Calculated properties

[LAK on r2SCAN geometries] amorphous InGaZnO4 generated with a cooling rate of 3 K/ps, O atom (bonded to 1 In and 2 Ga; 2.99 Å from the defect) at an O vacancy (charge 0; the missing O was bonded to 1 In and 2 Ga; nearest metals Ga at 1.7 Å, In at 1.9 Å, Ga at 2.4 Å, In at 3.3 Å and Ga at 3.4 Å) (remark: such values missed their lab check; a learned potential made the glass): electric quadrupole coupling constant C_Q of the O-17 nucleus = 4.41 MHz